3R-NbSe2, (0001) biaxial strain, ε_∥ = -4.5%, ε_⊥ = 0
functional: GFN1-xTB (tight binding)
density of states within about 0.2 eV of the Fermi level: 1.344 states/eV per atom
mean Fermi velocity: 1.560 10⁵ m/s
energy relative to the unstrained cell: 29.18 meV/atom
mean in-plane stress, positive in tension: -6.796 GPa

SrZn2Sb2 (#164), at 8 gigapascals
functional: RPBE+SOC
remark: doubtful
density of states within about 0.2 eV of the Fermi level: 0.038 states/eV per atom

CaCu5 (#191), (0001) in-plane biaxial strain of +0.5%
functional: GGA-PBEsol
density of states within about 0.2 eV of the Fermi level: 0.430 states/eV per atom
mean in-plane stress, positive in tension: 0.652 GPa

fcc Mo
functional: SCAN
density of states within about 0.2 eV of the Fermi level: 1.184 states/eV per atom
mean Fermi velocity: 5.634 10⁵ m/s

hexagonal NiSe (P63/mmc), at 7.5 GPa
functional: LDA
density of states within about 0.2 eV of the Fermi level: 0.570 states/eV per atom
mean Fermi velocity: 4.478 10⁵ m/s

Mg4PdZn (#12), uniaxially strained by +1% along [010], zero transverse strain
functional: GGA-PBE
density of states within about 0.2 eV of the Fermi level: 0.280 states/eV per atom

WMoN2 (#187)
functional: WC
density of states within about 0.2 eV of the Fermi level: 0.548 states/eV per atom
mean Fermi velocity: 6.135 10⁵ m/s

rhodplumsite (Rh3Pb2S2)
functional: GGA-PBEsol
density of states within about 0.2 eV of the Fermi level: 0.545 states/eV per atom